Computed values

Compound; Space group; Functional; Result
LaGeN2F; Cmcm, No. 63; HSE; theoretical band gap 2.6 eV
RbOsF6; R-3m, No. 166; vdW-DF-C09; largest spin moment on one atom 2.014 μB